ThBiSb in Pnma by r2SCAN+rVV10 → density 10.13 g/cm³, energy above competing phases 26 meV/atom, cohesive energy 4.71 eV/atom, states at Fermi level 0.11 per eV per atom
Nb₃TeI₃Cl₄ in P3m1 by DFT-r2SCAN → electronic permittivity by r2SCAN 7.09
LuCu₆Ta₇O₂₂ in C2 by r2SCAN+U → lattice thermal conductivity along a at 300 K by the Boltzmann equation in r2SCAN+U 1.92 W/(m K), lattice thermal conductivity along b at 300 K by the Boltzmann equation in r2SCAN+U 1.99 W/(m K), lattice thermal conductivity along c at 300 K by the Boltzmann equation in r2SCAN+U 2.71 W/(m K), lattice thermal conductivity in its best direction at 300 K by the Boltzmann equation in r2SCAN+U 2.71 W/(m K), free path beyond which half of the heat is carried at 300 K by the Boltzmann equation in r2SCAN+U 19.4 nm, mean lattice thermal conductivity with one isotope of each element at 300 K by the Boltzmann equation in r2SCAN+U 2.21 W/(m K)
CsBaSb in P4/nmm, temperature: 300 by Boltzmann equation in PET-MAD, on a structure that the potential relaxed and DFT didn't → mean width of the phonons, as a share of their frequency, at 300 K by the Boltzmann equation in a learned potential 12.90 %
Sc2TiS5 in C2/m by rev-vdW-DF2 → formation energy -1.75 eV per atom
Bi₄CuRh₄SnIr₃Te₃Se₈(0001) in R3 by r2SCAN+rVV10 (remark: may be polar) → surface energy 1.17 J/m²
KPrS₂(0001) in R3̄m by r2SCAN+rVV10 → surface energy 0.62 J/m²
La₂MgSi₂S₂(101̄7) in R3̄m by DFT-PBEsol → surface energy 0.67 J/m²
hematite (diiron trioxide) by r2SCAN+U → largest atomic moment 3.89 μB, magnetisation 0.00 T, lead of parallel spins over the best other order -254 meV per magnetic atom [observed: ordered moment 5 μB (α, corundum, for Fe), saturation magnetisation 0.00314 T (hematite (α), approximate, weak ferromagnetism)]
LiPtIn2 in Fm-3m by DFT-r2SCAN → net magnetic moment 0.00 μB per atom
KBiTe₂ in R3̄m by r2SCAN+rVV10 → net magnetic moment 0.00 μB per atom
TaNiB2 in Pnma by DFT-PBEsol → density 11.50 g/cm³, energy above competing phases 20 meV/atom, states at Fermi level 0.39 per eV per atom [observed: TaNiB2 (phase not stated): density 10.1 g/cm³]
MgCd2V2O8 in P21/c by DFT-r2SCAN → volume 14.0 Å³ per atom
Ge₄Te₃Se in R3̄m by DFT-HSE06 → calculated least direct gap 0.30 eV
Cu₃ZnScTe₄ in P4̄3m by DFT-r2SCAN → volume 25.5 Å³ per atom
NH₃OF₄ in P1 by BSE on r2SCAN → linear dichroism of the O K edge 14.98 Mb, depth of the O K edge's first peak under the conduction band by the Bethe-Salpeter equation 7.3 eV